{"compound": "Cu2HgSiTe2Se2", "space_group": "C2", "method": "r²SCAN+rVV10", "calculated band gap [eV]": 0.23}
{"compound": "potassium cuprate(III)", "space_group": "No. 12", "system": "(20-3) slab", "method": "r²SCAN+U", "remark": "perhaps lowered by a distortion", "surface energy [J/m2]": 0.40}
{"compound": "Na5AgBi2Mg2Cd2O12", "space_group": "No. 3", "system": "temperature: 300", "method": "Boltzmann equation in PET-MAD, on a structure that the potential relaxed and DFT didn't", "share of the lattice thermal conductivity that is tunnelling between modes at 300 K by the Boltzmann equation in a learned potential [%]": 17.08, "share of the heat-carrying phonons' scattering that is by four-phonon collisions at 300 K by the Boltzmann equation in a learned potential [%]": 6.5, "free path beyond which half of the heat is carried at 300 K by the Boltzmann equation in a learned potential [nm]": 25.4, "lattice thermal conductivity along a at 300 K by the Boltzmann equation in a learned potential [W/(m K)]": 2.99, "lattice thermal conductivity along b at 300 K by the Boltzmann equation in a learned potential [W/(m K)]": 2.14, "lattice thermal conductivity along c at 300 K by the Boltzmann equation in a learned potential [W/(m K)]": 2.24}
{"compound": "ZnGa2SnP4", "space_group": "No. 121", "system": "temperature: 500", "method": "r2SCAN", "lattice thermal conductivity along c at 500 K by the Boltzmann equation in r2SCAN [W/(m K)]": 26.06}
{"compound": "RbTe2O6", "space_group": "P63mc", "method": "HSE06", "calculated least direct gap [eV]": 3.39}
{"compound": "RbInTe2", "space_group": "No. 140", "method": "r²SCAN+rVV10", "density [g/cm³]": 5.27, "energy above competing phases [meV/atom]": -85, "cohesive energy [eV/atom]": 3.02}
{"compound": "NaLa2BiSe2", "space_group": "No. 164", "method": "HSE06", "calculated least direct gap [eV]": 1.02}
{"compound": "TiCr2SiB4", "space_group": "Pmmm", "method": "r2SCAN", "largest atomic moment [μB]": 1.10, "magnetisation [T]": 0.00, "size of the spin polarisation at Fermi level [%]": 0.00, "lead of parallel spins over the best other order [meV per magnetic atom]": -11}
{"compound": "Bi2TiO5", "space_group": "No. 36", "method": "a fit to the RPA's screening (on r²SCAN's bands)", "inverse range of the screening [Å⁻¹]": 1.31}
{"compound": "tetragonal BaO2", "space_group": "I4/mmm", "method": "r²SCAN with the gap of HSE06, with independent particles", "film's extinction coefficient k at 193 nm": 0.05, "film's refractive index n at 193 nm": 2.12}
{"compound": "Ba3Au4Al4", "space_group": "No. 71", "system": "(100) slab", "method": "r2SCAN", "work function [eV]": 3.11}
{"compound": "SrSn4Te5", "space_group": "No. 79", "method": "r²SCAN+rVV10", "formation energy [eV/atom]": -0.61}